Simulation summary

Crystal & Symmetry & System & Theory & Remark & Result \\
\hline
monoclinic HfO2 & P21/c & vacancy of O next to a vacancy of O, on the O site with 4 Hf neighbours at a mean 2.20 Å and the O site with 3 Hf neighbours at a mean 2.08 Å, net spin 1 μB at charge +1 and 0 μB at charge 0 & DD-r2SCAN & such barriers missed their lab check, and real ones can be far lower & classical electron-capture energy barrier from the crossing of the configuration-coordinate curves, initial charge +1 0.48 eV; nonradiative electron capture barrier in the Marcus approximation, charge state +1 before capture 0.40 eV \\
α-alumina & - & (La_{Al}–V_{O}) defect complex, spin state with total moment 1 μB for defect charge +1 and 0 μB for defect charge 0 & DD-r2SCAN & such barriers missed their lab check, and real ones can be far lower & classical electron-capture energy barrier from the crossing of the configuration-coordinate curves, initial charge +1 1.53 eV; nonradiative electron capture barrier in the Marcus approximation, charge state +1 before capture 1.31 eV \\
monoclinic ZrO2 & P21/c & Pt on Zr's site, net spin 1 μB at charge -1 and 0 μB at charge -2, in a metastable form at charge -2 & r2SCAN & one charge is never the lowest (negative U); such barriers missed their lab check, and real ones can be far lower & classical electron-capture energy barrier from the crossing of the configuration-coordinate curves, initial charge -1 0.00 eV; nonradiative electron capture barrier in the Marcus approximation, charge state -1 before capture 0.00 eV \\
β-Si3N4 & P63/m & Si on N's site next to interstitial H, on the N site with 3 Si neighbours at a mean 1.74 Å, net spin 1 μB at charge +1 and 0 μB at charge 0 & HSE06 & one charge is never the lowest (negative U); from an extrapolated curve; such barriers missed their lab check, and real ones can be far lower & Eb,p (classical, CC diagram, q = 0 before capture) 0.01 eV \\